Mg2Zr2WO6(BO3)2 [C2]; r²SCAN; magnetic moment: 0.0 μB/atom
Ni2Cu3 [C2/m]; r²SCAN; magnetic moment: 0.0 μB/atom
AlO(OH) [Pmn21]; r²SCAN; magnetic moment: 0.0 μB/atom
BaVO$_{3}$ [#20]; r2SCAN+U; magnetic moment: 0.2 μB/atom
ZnGa$_{4}$Sb$_{4}$Te [#1]; r2SCAN+rVV10; magnetic moment: 0.0 μB/atom
HgIn$_{4}$As$_{5}$ [#82]; r²SCAN; magnetic moment: 0.0 μB/atom
Mn2CuBi2 [P-6m2]; r²SCAN; magnetic moment: 1.6 μB/atom
Dy2MgPd2 [P4/mbm]; r²SCAN (remark: 4f moments left out); magnetic moment: 0.0 μB/atom
OsAs$_{4}$ [#14]; r2SCAN+rVV10; magnetic moment: 0.0 μB/atom
AlZr$_{6}$N$_{8}$ [#225]; r²SCAN; magnetic moment: 0.0 μB/atom
BaCoTeO$_{6}$ [#149]; r2SCAN+U; magnetic moment: 0.0 μB/atom
CaSO$_{4}$ [#92]; r2SCAN+rVV10; magnetic moment: 0.0 μB/atom
CdSb$_{2}$Se$_{2}$S$_{2}$ [#12]; r2SCAN+D4; magnetic moment: 0.0 μB/atom
Ag$_{3}$Ru$_{4}$Te$_{8}$SBr [#4]; r2SCAN+rVV10; magnetic moment: 0.0 μB/atom
Zr$_{2}$BeGeTe [#59]; r2SCAN+rVV10; magnetic moment: 0.0 μB/atom
Zr$_{4}$AsN$_{4}$Br$_{2}$ [#166]; r2SCAN+D4; magnetic moment: 0.0 μB/atom
AgP$_{3}$Se$_{6}$ [#5]; r2SCAN+rVV10; magnetic moment: 0.0 μB/atom
NaInSb$_{2}$ [#113]; r2SCAN+rVV10; magnetic moment: 0.0 μB/atom
Ir7Al [Fm-3m]; r²SCAN; magnetic moment: 0.0 μB/atom
FeCo$_{4}$Si [#156]; r²SCAN; magnetic moment: 1.6 μB/atom
Ba$_{6}$Pb$_{10}$Zr$_{5}$O$_{16}$S$_{10}$ [#139]; r²SCAN; magnetic moment: 0.0 μB/atom
KCu$_{3}$Re$_{6}$Te$_{3}$S$_{8}$ [#161]; r²SCAN; magnetic moment: 0.0 μB/atom
W$_{2}$Si$_{3}$As$_{3}$S$_{4}$ [#174]; r2SCAN+rVV10; magnetic moment: 0.0 μB/atom
Ta2NbMoCN3 [P3m1]; r²SCAN; magnetic moment: 0.0 μB/atom
Nb$_{3}$TcSi$_{8}$ [#21]; r²SCAN; magnetic moment: 0.0 μB/atom
MgRu$_{2}$RhIr$_{2}$ [#99]; r²SCAN; magnetic moment: 0.0 μB/atom
CsInAs$_{4}$ [#5]; r2SCAN+rVV10; magnetic moment: 0.0 μB/atom
Li2Ca6Sc4O11 [Pmmm]; r²SCAN (remark: the magnetic order is undecided); magnetic moment: 0.1 μB/atom
Sc$_{2}$InGe$_{2}$ [#127]; r²SCAN; magnetic moment: 0.0 μB/atom
Tl$_{4}$Te$_{2}$SeS [#26]; r2SCAN+rVV10; magnetic moment: 0.0 μB/atom
NaLiYScSeS3 [R-3m]; r²SCAN; magnetic moment: 0.0 μB/atom
Ho$_{2}$ZnIn$_{3}$ [#156]; r²SCAN (remark: 4f moments left out); magnetic moment: 0.0 μB/atom